DFT results

methyl-terminated amorphous SiO2 with residual OH (2.8 Si-CH3 and 1.4 OH per nm²), a model of SiOCH, reaction O-H* + Ru(cymene)(chd) → O-Ru(cymene)(chd·H)* (Ru(cymene)(chd) = (1,3-cyclohexadiene)(p-cymene)ruthenium) at a full inhibitor layer of bis(dimethylamino)dimethylsilane (bound by SiMe2(NMe2)2 + H* → SiC4H12N* + C2H7N; 0.7 per nm²), in-plane cell area 1.45 nm², pressure of the gas 10 Pa; transition-state theory on ωB97M-V//r²SCAN+rVV10 (remark: not checked against measurements; from a constrained structure, not a true saddle; one patch of a glass that a learned potential made; the product can fall back, so it assumes a further step that takes 1 s; the slab may have a lower form; with estimated vibrations); log10 of the net rate per site in s⁻¹, ignoring competing reactions (150 °C): -16.6; log10 of the net rate per site in s⁻¹, ignoring competing reactions (250 °C): -14.1; log10 of the net rate per site in s⁻¹, ignoring competing reactions (350 °C): -12.6